interstitial H near the interface of SiO2 on the polar faces of 4H-SiC (model 3), 2.0 Å into the amorphous SiO2 from interface 2, the C face, (000-1), of 4H-SiC against SiO2, bonded to 1 C at charge +1, bonded to 1 C at charge -1
functional: HSE06
remark: one site in one model; a metastable level; includes a wider rearrangement of the stack; its rebonding leaves an atom further out short of a bond; the H stays a proton, with its electrons on the stack's own atoms; its depth differs with its charge; this method missed its lab check
thermodynamic charge-state transition energy (+1/0) measured from the valence band top of 4H-SiC: 1.58 eV
ε(+1/0) relative to the conduction band minimum of 4H-SiC, measured downward: 1.55 eV
(+1/0) charge transition level above the a-SiO2 VBM: 4.16 eV
separation between the amorphous SiO2 conduction-band edge and the +1/0 trap level, EC − Et: 3.31 eV
thermodynamic charge-state transition energy (0/-1) measured from the valence band top of 4H-SiC: 0.42 eV
ε(0/-1) relative to the conduction band minimum of 4H-SiC, measured downward: 2.72 eV

the reaction Ru(EtCp)2* → Ru(cyclo[C(CH2CH3)CCHCHCH])(EtCp)* + H* on Ru(10-15) precovered with 11.8 H per nm², 1.69 nm² cell
functional: rev-vdW-DF2
remark: this method missed its lab check on clean surfaces' barriers
transition-state energy relative to the gas-phase reactant: -0.84 eV
ΔΔE_TS (covered − clean, each vs. gas phase): 1.67 eV

HZO [Pc, #7], substitutional tungsten on the hafnium site (WHf), polar orthorhombic phase, Hf and Zr in alternate (001) planes, charge -1, spin 3/2, about C1 symmetry, nucleus: Hf with 7 O at 2.04 to 2.24 Å, 3.42 Å from the atom with the most spin
functional: r2SCAN on HSE06 geometries
remark: hardly checked against measurements for such a metal; the isotropic part lacks core polarization
isotropic hyperfine coupling constant of ¹⁷⁷Hf: 4.15 MHz
¹⁷⁷Hf anisotropic hyperfine parameter b (A∥ = a + 2b): 0.17 MHz

N2H4* → NH2NH* + H* on Mo(110) precovered with 2.7 N(CH3)2/nm², slab cell with a surface area of 1.12 nm²
functional: harmonic transition-state theory on RPBE//rev-vdW-DF2
remark: any barrier to entering the layer is left out
log10 of the reactive sticking coefficient at 300 °C, neglecting site blocking by the layer: -4.4